First-principles data

Rb2HgC4N4 (I41/amd), neutral O interstitial, 44-atom cell, from the pure elements; r2SCAN+rVV10; formation energy E_f: 2.5 eV
TaNb2WS8 (R3m), neutral S vacancy (site 6 of 8), 36-atom cell, from the pure elements; vdW-DF-cx (remark: doubtful: it includes the strain energy of another functional's geometry); formation energy E_f: 3.0 eV
Hf2Ti6C5 (Cm), neutral Ti_Hf (4-fold site), pure-element reservoirs, 26-atom supercell; PBEsol; formation energy E_f: -0.1 eV
ordered In1.5Al0.5O3 (P-6m2), neutral Al_In (5-fold site), pure-element reservoirs, 30-atom supercell; BEEF-vdW (remark: doubtful: it includes the strain energy of another functional's geometry); formation energy E_f: -5.3 eV
La5Cu4P4O4Cl2 (I4/mmm), neutral Cl_Cu, pure-element reservoirs, 38-atom supercell; HSE06 (remark: doubtful: it includes the strain energy of another functional's geometry); formation energy E_f: 0.8 eV
NaCd2GaO4 (I-42m), neutral O interstitial, 40-atom cell, from the pure elements; SevenNet-l3i5 (machine-learned potential); formation energy E_f: 1.4 eV
ordered W0.5Mo1.5C (P2), neutral V_C (site 4 of 4), pure-element reservoirs, 24-atom supercell; r2SCAN+SOC (remark: doubtful: it includes the strain energy of another functional's geometry); formation energy E_f: 1.0 eV
YbCoIn5 (P4/mmm), neutral In_Yb, pure-element reservoirs, 28-atom supercell; PET-OMat-S (machine-learned potential); formation energy E_f: 2.5 eV
W3MoSi2C6 (P3m1), neutral V_W (site 2 of 3), pure-element reservoirs, 48-atom supercell; PBEsol; formation energy E_f: 2.7 eV
La2Ni2GeSi (P-6m2), neutral Ge vacancy, 24-atom cell, from the pure elements; PET-OMat-S (machine-learned potential); formation energy E_f: 2.4 eV
Pd5SnGe (P4/mmm), neutral Pd vacancy (12-fold site), 28-atom cell, from the pure elements; PET-MAD-S 1.6 (machine-learned potential); formation energy E_f: 1.0 eV
La8P3NTe4 (R-3m), neutral V_La (next to 3 P and 3 Te), pure-element reservoirs, 32-atom supercell; r2SCAN+SOC (remark: doubtful: it includes the strain energy of another functional's geometry); formation energy E_f: 3.8 eV
Ga3AlP2Sb2 (P3m1), neutral P-on-Al antisite, 32-atom cell, from the pure elements; PBEsol; formation energy E_f: 1.5 eV
NaBiZr2O6 (C2/m), neutral V_O (3-fold site), pure-element reservoirs, 30-atom supercell; vdW-DF-C09 (remark: doubtful: it includes the strain energy of another functional's geometry); formation energy E_f: 4.8 eV
Ti2PtAl3 (P63/mmc), neutral Ti-on-Al antisite, 36-atom cell, from the pure elements; PBEsol; formation energy E_f: 0.7 eV
Ti6PdSn (Pm-3), neutral V_Sn, pure-element reservoirs, 32-atom supercell; r2SCAN; formation energy E_f: 4.1 eV
aluminum(III) oxide (P6_3/mmc), neutral V_Al (6-fold site), 40-atom supercell, Al-rich conditions; r2SCAN+D3(BJ); formation energy E_f: 12.3 eV
InAl2P3 (R3), neutral V_P (site 3 of 4), pure-element reservoirs, 48-atom supercell; LDA (remark: doubtful: it includes the strain energy of another functional's geometry); formation energy E_f: 4.0 eV
Sc4Pt2AuAg (R-3m), neutral Pt_Au, pure-element reservoirs, 32-atom supercell; SevenNet-0 (machine-learned potential); formation energy E_f: -0.8 eV
Fr2ZnSe2 (Ibam), neutral Fr_i, pure-element reservoirs, 30-atom supercell; HSE06 (remark: doubtful: it includes the strain energy of another functional's geometry); formation energy E_f: 2.1 eV
rhabdophane-type lanthanum(III) phosphate, neutral P_i, pure-element reservoirs, 36-atom supercell; r2SCAN; formation energy E_f: 3.3 eV
Ga2NP (Cm), neutral P_Ga (site 3 of 4), pure-element reservoirs, 32-atom supercell; WC (remark: doubtful: it includes the strain energy of another functional's geometry); formation energy E_f: 1.6 eV
Ga7AlSe5S3 (P3m1), neutral V_S (site 2 of 3), pure-element reservoirs, 48-atom supercell; LDA (remark: doubtful: it includes the strain energy of another functional's geometry); formation energy E_f: 3.4 eV
titanium orthosilicate (P6_3mc), neutral V_Ti, pure-element reservoirs, 36-atom supercell; SevenNet-l3i5 (machine-learned potential); formation energy E_f: 16.7 eV